First-principles data

AuGaLiSc (F4̄3m) / r²SCAN / cell length a 6.380 Å / density ρ 8.149 g cm⁻³ / average nearest-neighbour interatomic distance 2.763 Å
Ga6NP4As (P3m1) / r²SCAN / volume per atom 19.1 Å³ per atom
CoGe₂Si₂Zr (R3m) / HSE / density of electronic states g(E) within roughly 0.2 eV on either side of the Fermi level 0.211 states/eV per atom
ordered GaI₀.₅Br₀.₅ (C2/m) / rVV10 / minimum optical phonon frequency ω_min at the Γ point (imaginary modes negative) -36.28 cm^-1
titania(B) (C2/m), +1.5% uniaxial strain along [001] / GGA-PBEsol / total (electronic + ionic) dielectric constant 31.1 [observed: unstrained TiO2 (rutile, P42/mnm): static permittivity = 173 (single crystal, along the principal crystal axis)]
Br₆Cu₂Ru (R3̄) / r²SCAN / maximum spin magnetic moment on a single atom 0.676 Bohr magnetons
TiTaSi2 (P2/m) / PET-MAD-S 1.6 (machine-learned potential) / heat of formation -0.16 eV per atom
SrCa2Ga (P4/mmm) / HSE / compression modulus 21 GPa
VFeCoGa (F-43m), +0.8% biaxial strain in the (001) plane / GGA-PBEsol / magnetic moment per atom 0.24 Bohr magnetons per atom
4H-zinc(II) sulfide, +2.4% uniaxial strain along [11-20], other dimensions held / r²SCAN / calculated E_gap 2.60 eV [observed: unstrained ZnS (4H, P63mc): band gap = 3.85 eV]
BaBeHSb (P3m1) / r²SCAN / density ρ 5.204 g cm⁻³ / average nearest-neighbour interatomic distance 2.026 Å / cell length a 4.372 Å / lattice parameter c 5.188 Å / mean Ba-site bond distance (CN = 3) 2.614 Å
OsPdP (F-43m) / r²SCAN / minimum optical phonon frequency ω_min at the Γ point (imaginary modes negative) 216.8 cm^-1
SrAuSi (P63/mmc) / r²SCAN+D3(BJ) (remark: doubtful: it includes the strain energy of another functional's geometry) / heat of formation -0.70 eV per atom
Ga₄NP₃ (Amm2) / HSE12 / calculated E_gap 0.22 eV
Al₂Ni₃Sn (P3̄m1) / r²SCAN / density ρ 7.448 g cm⁻³ / average nearest-neighbour interatomic distance 2.471 Å / cell length a 4.152 Å / lattice parameter c 5.207 Å / Ni-site bond distance averaged over the first neighbor shell 2.709 Å
Mo₂NbPt (P4/mmm) / PET-MAD-S 1.6 (machine-learned potential) / heat of formation -0.15 eV per atom
ordered Sn₀.₂₅Si₀.₂₅Ge₀.₅ (P4̄m2) / GGA-PBEsol (remark: without LO-TO splitting) / highest Γ-point phonon frequency 363 cm^-1
Mg5SSe4 (Immm) / DD-RSH-CAM / calculated E_gap 3.07 eV
ordered MoS₀.₅Se₁.₅ (P3̄m1), on the lattice of Ti2SSe3 / rVV10 (remark: without LO-TO splitting) / highest Γ-point phonon frequency 316 cm^-1
Ge₂S₅SnTe (P1), on the lattice of Hf2SnS5Te / HISS+SOC / calculated E_gap 1.02 eV
Br₅Cs₂HfI (I4mm), -1% uniaxial strain along [110] / AM05 / calculated direct band gap 2.724 eV
C₂Nb₃ (P4/mbm), on the lattice of Nb3B2 / HSE (remark: without LO-TO splitting) / highest Γ-point phonon frequency 529 cm^-1
TiIrRhGa (F-43m) / MS0 / calculated E_gap 0.00 eV
Rb4Pt2S2TeSe (Cm) / PET-OMAD-S (machine-learned potential) (remark: without LO-TO splitting) / highest Γ-point phonon frequency 304 cm^-1